Calculated properties

Q: What does DFT-r2SCAN give for an As-for-Si substitution (As_Si) (site 3 of 5) in W3Mo2Si10 [I4/mmm, tetragonal] (5% As)?
A: The lattice parameter a is 3.217 Å, the lattice parameter c is 39.13 Å, the mean dopant–neighbour distance over the 10 closest atoms is 2.645 Å and the ΔV/V (per-atom volumes) is 0.788 %.

Task: estimate the r2SCAN+D3(BJ)-ATM result for Ta5Rh [P4/mmm, tetragonal].
Answer: formation energy from the elements -0.2 eV/atom

Task: estimate the DFT-PBEsol result for a Sc-for-Ni substitution (Sc_Ni) in spinel nickel orthogermanate (1 in 8).
Answer: M_tot per cell 13 Bohr magnetons and highest spin moment of any atom 1.542 Bohr magnetons

Task: estimate the DFT-HSE06 result for a Pb-for-Cu substitution (Pb_Cu) in copper(I) chromite [Cmcm, orthorhombic] (1 in 8).
Answer: calculated HOMO-LUMO gap 0.000 eV

Task: estimate the MS-B86bl result for a Ta-for-Cr substitution (Ta_Cr) in C15 TiCr2 (1 in 16).
Answer: electronic DOS in a window of about ±0.4 eV centered on the Fermi energy 0.706 states/eV per atom

Q: What does DFT-r2SCAN give for Ti4SnPN2 [P-6m2, hexagonal]?
A: The V/N is 13 Å³ per atom.

Task: estimate the DFT-r2SCAN result for an In-for-Zn substitution (In_Zn) in BaZnSe2 [P4_2/m, tetragonal] (1 in 8).
Answer: substitution energy E_sub 1.8 eV

Task: estimate the SOGGA11-X result for Sn substituting for Bi in LaBiAl2O6 [R3] (1 in 4) (remark: doubtful).
Answer: calculated widest gap in the density of states around E_F 2.935 eV